r²SCAN+rVV10 run on substrate-free Hf0.5Zr0.5O2 film 6 cation layers thick, cut parallel to the (-111) plane of the monoclinic P21/c crystal, Hf and Zr in alternate planes, bare, doped with 1 Ta for Hf and 1 N for O per 44 Å² cell, dopants in the second cation layer (remark: this method missed its lab check) finished: dopant segregation energy referenced to the mid-film site, negative when segregation is favored = -0.188 eV per Ta